Q: What does r2SCAN+SOC give for silver aluminium selenide (AgAlSe₂) (space group P-4m2, tetragonal) (+0.75% biaxial strain in the (001) plane)?
A: The energy relative to the unstrained cell is 0.556 meV/atom and the mean in-plane stress, positive in tension is 0.489 GPa.

Task: estimate the PBEsol result for Ag₂AlAsS₄ (space group P1, triclinic) (+2.4% biaxial strain in the (001) plane).
Answer: energy relative to the unstrained cell 3.493 meV/atom and mean in-plane stress, positive in tension 1.069 GPa

Task: estimate the r2SCAN result for CdP2 (space group Pna21) (+2.4% biaxial strain in the (001) plane).
Answer: energy relative to the unstrained cell 8.273 meV/atom and mean in-plane stress, positive in tension 2.318 GPa

Q: What does MACE-MPA-0 (machine-learned potential) give for NaTl₃Br₄ (space group Cmmm, orthorhombic) (+3% uniaxial strain along [010])?
A: The energy relative to the unstrained cell is 2.905 meV/atom and the uniaxial stress, positive in tension is 0.795 GPa.

Task: estimate the r2SCAN+D3(BJ) result for Ga₂AsSb (space group P3m1, trigonal) (+2.4% uniaxial strain along [11-20]).
Answer: energy relative to the unstrained cell 4.063 meV/atom and uniaxial stress, positive in tension 2.194 GPa

Task: estimate the r2SCAN result for Ca₄AsSeSCl (space group I-4m2, tetragonal) (+1% uniaxial strain along [100], other dimensions held).
Answer: energy relative to the unstrained cell 0.880 meV/atom and uniaxial stress, positive in tension 1.096 GPa

Task: estimate the WC result for rock-salt sodium chloride (space group Fm-3m, cubic) (+1.6% biaxial strain in the (110) plane).
Answer: energy relative to the unstrained cell 1.313 meV/atom and mean in-plane stress, positive in tension 0.747 GPa

Task: estimate the PBEsol result for Ba₂Tl₂O₅ (space group Ima2, orthorhombic) (-2.4% biaxial strain in the (001) plane).
Answer: energy relative to the unstrained cell 9.107 meV/atom and mean in-plane stress, positive in tension -3.411 GPa

Q: What does r2SCAN give for InAl₃P₂Sb₂ (space group Cm, monoclinic) (-2% biaxial strain in the (001) plane)?
A: The energy relative to the unstrained cell is 7.841 meV/atom and the mean in-plane stress, positive in tension is -2.476 GPa.

Task: estimate the r2SCAN result for chalcopyrite silver thiogallate (-3% biaxial strain in the (001) plane).
Answer: energy relative to the unstrained cell 8.007 meV/atom and mean in-plane stress, positive in tension -2.033 GPa

Q: What does MACE-MPA-0 (machine-learned potential) give for ZrRh₂Li (space group P4/mmm, tetragonal) (+3.6% shear strain between [110] and [001])?
A: The energy relative to the unstrained cell is 4.351 meV/atom and the shear stress is 2.511 GPa.

Q: What does r2SCAN give for Ti₄RuPd (space group P4/mmm, tetragonal) (-3% biaxial strain in the (001) plane, other dimensions held)?
A: The energy relative to the unstrained cell is 36.96 meV/atom and the mean in-plane stress, positive in tension is -13.39 GPa.